DFT results

Within PET-OMAD-S (machine-learned potential), ordered W₀.₅Mo₀.₅N (Imm2) (+1% [100] uniaxial strain) is found to have an energy relative to the unstrained cell of 1.070 meV/atom and a uniaxial stress, positive in tension of 3.405 GPa.
MgCd₂SSe₂ (Imm2) (-1.2% biaxial strain parallel to (001)) was studied in HSE03, where its theoretical smallest direct gap equals 1.950 eV.
Within PBEsol, V2NbMoO8 (Cmmm) is found to have a volume of 10.5 Å³/atom.
Within PBE, Ti₃C₂Ge (P6₃/mmc) is found to have a density of states within about 0.4 eV of the Fermi level of 0.319 states/eV per atom.